First-principles data

## CH₂C(O)CHC(CH)O* → CH₂C(O)CHC(C)O* + H* on Rh(100)
rev-vdW-DF2 results
transition-state C–H bond length for the bond being broken: 1.42 angstrom
TS imaginary mode frequency with a frozen slab (absolute value): 385 1/cm
net Bader charge on the adsorbate in the activated complex: -0.90 e
change in forward activation energy on including zero-point energy: -0.14 eV

## Zn4SeS3 (space group P-43m), interstitial Ta, an ordered alloy, with the pure elements as reservoirs
rev-vdW-DF2 with HSE06 band edges results
remark: a lower state may be missing; not checked against measurements
formation energy ΔEf with the Fermi level at the center of the bandgap: 4.10 eV
lowest-formation-energy charge state at midgap: 2 e

## H₂* → 2 H* on the (110) facet of RhAl, Al/Rh-terminated and precovered with 3.0 N(CH₃)₂ per nm², 1.01 nm² cell
optB88-vdW//rev-vdW-DF2 results
remark: the same calculation in rev-vdW-DF2 missed its lab check on clean surfaces' barriers
reverse reaction barrier with respect to separately adsorbed products: 0.72 eV
energy of the activated complex relative to the reactant in the gas phase: -0.17 eV
ETS(covered) − ETS(clean), both relative to the gas phase: 0.21 eV

## clean Nb(110) surface after uptake of 1.1 F atoms/nm², reaction HF(g) → F(surface) + 1/2 H2(g), 0.92 nm² cell
r2SCAN+rVV10 results
remark: this method missed its lab check
average reaction energy from zero to this coverage: -2.25 eV

## amorphous ternary oxide containing gallium and zinc in a mole ratio of 2 to 1, Zn atom (with a share of the trapped electrons; neighbours O at 2.05, 2.05 and 2.09 Å; nearest metal Ga at 2.54 Å; 2.11 Å from the defect) at an O vacancy holding one H (charge -1; as H on metal; the missing O was bonded to 2 Ga and 2 Zn; nearest metals Ga at 1.8 Å, Zn at 2.1 Å, Zn at 2.1 Å, Ga at 2.4 Å and Ga at 3.3 Å)
HSE06 ΔSCF on r2SCAN geometries results
remark: not checked against measurements; a learned potential made the glass; metals trap two of the electrons; includes a lasting rearrangement of the glass; without the cell's charged background, about 0.2 eV higher per unit of positive charge
XPS chemical shift ΔEb of the Zn 2p level relative to its mean in the defect-free film: -0.02 eV

## bare (10-10) facet of GaN, band of the umbrella of CH3 bonded to Si (3 modes per cell) at the reacting site after the step SiMe3(NMe2) → SiMe3* + NMe2*, 1.0 nm² cell
DFT (PBEsol) results
remark: not checked against measurements; the product may have lower forms; rough, from few k-points
in-plane infrared intensity Ix + Iy per cell: 99 km/mol

## baddeleyite-type hafnium oxide, sulfur–calcium defect pair (S_O–Ca_Hf), charge +2, on the O site with 3 Hf at 2.04 to 2.14 Å
DFT (r2SCAN) results
remark: such values missed their lab check, which had only other elements
initial-state Hf 4f core-level binding energy shift relative to the pristine crystal for an atom 2.7 Å from the defect center: 0.57 eV
initial-state Hf 4f core-level binding energy shift relative to the pristine crystal for an atom 3.3 Å from the defect center: 0.41 eV
initial-state Hf 4f core-level binding energy shift relative to the pristine crystal for an atom 3.4 Å from the defect center: 0.46 eV
initial-state Hf 4f core-level binding energy shift relative to the pristine crystal for an atom 3.8 Å from the defect center: 0.62 eV

## unsaturated bond on a Si atom bonded to three O atoms, close to the interface of SiO₂ on Si₀.₅Ge₀.₅(001) strained to match Si, 3.6 Å into the amorphous SiO2 from interface 2, total charge 0, reaction: Si-Cl + H2O → Si-OH + HCl
RPBE results
remark: one path at one site in one model; not checked against measurements
activation energy for the reverse reaction, Ea,r: 1.25 eV

## gas-phase reaction WCl2(NMe2)4 → WCl2(NMe2)3 + NMe2
a collision-limit estimate on ωB97M(2)//PBE0-D3(BJ) results
remark: not checked against measurements
log10 of the upper limit to the high-pressure-limit rate constant (s⁻¹) at 200 °C: -2.5
log10 of the upper limit to the high-pressure-limit rate constant (s⁻¹) at 300 °C: 1.5

## amorphous ternary oxide containing gallium and zinc in a mole ratio of 1 to 2, Zn atom (bonded to 3 O; to 4 O without the defect; 1.85 Å from the defect) at an O vacancy with one H 3.9 Å away (charge -1; as H on metal; the missing O was bonded to 1 Ga and 3 Zn; the metals nearest to the vacant site are Zn at 1.5 Å, Zn at 1.6 Å, Zn at 1.8 Å, Zn at 2.0 Å and Zn at 3.3 Å)
LAK on r2SCAN geometries results
remark: such values missed their lab check; a learned potential made the glass; metals trap two of the electrons, and in HSE06 such forms are almost never as stable as charge +1; the sign means little, as η is near 1
electric quadrupole interaction constant C_Q(⁶⁷Zn): -19.8 MHz

## amorphous InGaZnO_x (In/Ga/Zn molar ratio 1/4/1), Zn atom (bonded to 4 O at 1.90 to 2.19 Å), defect-free, quenched sample 7
r2SCAN with semicore states results
remark: such values missed their lab check; a learned potential made the glass
electric quadrupole interaction constant C_Q(⁶⁷Zn): 39.0 MHz

## ZnO (space group P63mc) doped with 2.6×10²¹ cm⁻³ V (6.25% of the Zn sublattice), periodic array of neutral dopants, at the undoped r2SCAN lattice, no spin-orbit coupling
HSE06 on r2SCAN geometries results
remark: not checked against measurements
ΔE_VBM (doped − undoped, lowest sublevel, maj. spin): -0.646 eV
spectral wt. (lowest VB-edge sublevel, maj. spin): 8 %
energy of the second-lowest majority-spin VBM-derived level relative to the undoped VBM: -0.054 eV
spectral weight of the second-lowest-energy component of the split valence band maximum in the majority-spin channel: 73 %
doping shift of level 3 (counted upward in energy) of the split VBM, majority spin: 5.215 eV
spectral weight of the third-lowest VBM-derived level (majority spin): 8 %

## sapphire (alumina), cobalt dopant on an aluminum site, charge -1, spin 3/2, about C3 symmetry, nucleus: Al with 6 O at 1.83 to 2.02 Å, 2.78 Å from the atom with the most spin, mean of 3 alike
hybrid DFT (HSE06) results
²⁷Al nuclear quadrupole coupling constant (NQCC): 1.86 MHz
electric field gradient asymmetry parameter: 0.48
atomic spin population (Voronoi partitioning): -0.001 electrons
local p-channel spin population (PAW-sphere projection): -0.001 electrons

## amorphous InGaZnO_x (In/Ga/Zn molar ratio 4/2/3), In atom (bonded to 5 O and 1 H; to 5 O without the defect; 2.08 Å from the defect) at an O vacancy holding one H (charge -1; as H on metal; the missing O was bonded to 3 In and 1 Zn; nearest metals In at 2.0 Å, In at 2.0 Å, Zn at 2.3 Å, In at 2.7 Å and Zn at 3.2 Å)
HSE06 on r2SCAN geometries results
remark: such values missed their lab check, which had only other elements; a learned potential made the glass; it may ionize in a larger cell; metals trap two of the electrons, and in HSE06 such forms are almost never as stable as charge +1
indium-115 quadrupolar coupling C_Q: 204 MHz

## cubic indium oxide, gold dopant on an indium site, on the In site with 6 O neighbours at a mean 2.18 Å, net spin 1 μB at charge +1 and 0 μB at charge 0, in a metastable form at charge 0
hybrid DFT (HSE06) results
remark: one charge is never the lowest (negative U); such values missed their lab check
relaxation energy in charge state +1, from the equilibrium geometry of charge state 0: 1.09 eV
S (q = +1, from the q = 0 geometry): 28
effective vibrational energy ħΩ of the charge +1 state along the +1/0 configuration coordinate: 35 meV
relaxation energy in charge state 0, from the equilibrium geometry of charge state +1: 1.21 eV
S (q = 0, from the q = +1 geometry): 38
effective vibrational energy ħΩ of the charge 0 state along the +1/0 configuration coordinate: 28 meV

## alpha-quartz germanium dioxide, yttrium–fluorine defect pair (Y_Ge–F_O), charge 0, atom: Y with 3 O at 2.07 to 2.08 Å and 1 F at 2.21 Å, part of the defect
DFT (r2SCAN) results
ground-state Bader charge of Y: 2.25 e

## (101)-oriented alpha-cristobalite SiO₂ with 4.9 Q3 Si-OH surface sites per nm², band of the bend of OH bonded to Si (mixed with the Si-O stretch of OH bonded to Si; motion of the slab's own bonds; the highest in wavenumber of 3 such; one mode per cell) at the reacting site after the step Ta-O-H* + HfCl4 → Ta-O-HfCl3* + HCl (earlier: TaCl5 binds at O-H and loses Cl as HCl, then H2O replaces the grafted group's Cl with OH, releasing HCl (four times)), 1.6 nm² cell
r2SCAN+rVV10 results
remark: such values missed their lab check in r2SCAN+rVV10; the product may have lower forms
band position (harmonic approximation): 1014 1/cm

## amorphous InGaZnO_x (In/Ga/Zn molar ratio 1/1/2), Zn atom (bonded to 4 O and 1 H; to 4 O without the defect; 1.78 Å from the defect) at interstitial H (charge -1; as H on metal; nearest metals Ga at 1.7 Å, Zn at 1.8 Å, Zn at 2.3 Å, Ga at 2.4 Å and Ga at 3.5 Å)
DFT (r2SCAN) results
remark: such values missed their lab check; a learned potential made the glass; usually not the lowest form at this charge
electric quadrupole interaction constant C_Q(⁶⁷Zn): 14.3 MHz
quadrupolar asymmetry parameter ηQ: 0.64

## a Ge dangling bond (backed by three Ge) near the interface of nitrided GeO2 on Ge(001), 0.9 Å into the Ge from interface 1, total charge 0, reaction: Ge• + H2 → Ge-H + H
DFT (r2SCAN) results
remark: one path at one site in one model; an end point may not be fully relaxed; not checked against measurements
ΔE_rxn (separated reactants → separated products): 1.63 eV

## CH₃CH(CH₃)CH₃ adspecies on the Al termination of NiAl(100)
rev-vdW-DF2 results
remark: this method missed its lab check
ΔE_ads (negative for stable adsorption): -0.38 eV
formation energy (reference species: CH₄(g), H₂(g)): 1.52 eV

## the reactant complex of the gas-phase abstraction InCl3 + GeH3 → InCl2 + GeH3Cl, doublet
ωB97X-D3(BJ) results
relative entropy at 298 K and 1 bar (vs. separated reactants): -125.6 J/(mol K)
length of the additional In-Ge bond between the two reactants: 2.82 angstrom
MBO(In–Ge) for the additional bond between reactants 1 and 2: 0.42
Hirshfeld partial charge summed over the first reactant's atoms: -0.24 e
summed atomic spin populations Σρ_spin of the reactant 1 fragment: 0.38

## fluorinated (10-10)-oriented wurtzite ZnO, fluorine areal density 11.9×10¹⁴ cm⁻², ligand transfer F* + ZrCl4 → Cl* + ZrFCl3, which hands Cl to a top Zn atom (originally bonded to 4 F and 1 O), 1.34 nm² cell
HSE06-D3(BJ)//r2SCAN+rVV10 results
remark: not checked against measurements; other bonds change too; the surface is metastable, as it has a lower form
adsorption energy before reaction (negative if bound): -2.21 eV

## surface step Mo(C₆H₆)₂* → Mo(C₆H₆)* + C₆H₆* on Si-terminated tetragonal MoSi₂(112) with a preadsorbed Mo coverage of 19.4 nm⁻², 1.65 nm² cell
RPBE//rev-vdW-DF2 results
remark: the barrier may be far too high, as the path may not begin at the reactant's lowest pose; the surface itself rearranges; the clean surface's value is doubtful; only an estimate, as no saddle converged; it binds differently on the clean surface
ETS(covered) − ETS(clean), both relative to the gas phase: -3.99 eV

## amorphous InGaZnO_x (In/Ga/Zn molar ratio 4/1/1), H atom (neighbours Zn at 1.59 Å (which has 3 O), In at 1.86 Å (4 O); nearest O at 2.27 and 2.51 Å) at an O vacancy with one H 2.9 Å away (charge 0; as H on metal; the missing O was bonded to 3 In and 1 Zn; the metals nearest to the vacant site are In at 2.1 Å, In at 2.2 Å, Zn at 2.3 Å, In at 2.3 Å and In at 3.6 Å)
LAK on r2SCAN geometries results
remark: not checked against measurements; a learned potential made the glass; it may ionize in a larger cell; this form is never the stable one in HSE06
Fermi contact term of the ¹H hyperfine interaction: 25.6 MHz
¹H HFCC (smallest-magnitude principal component): 24.4 MHz
intermediate-magnitude principal value of the ¹H hyperfine tensor: 24.7 MHz
A_max(¹H) (hyperfine principal value of largest magnitude): 27.7 MHz